DFT results

HSEsol predicts that VOF3 (space group P21/c) has a calculated Eg^dir of 5.215 eV.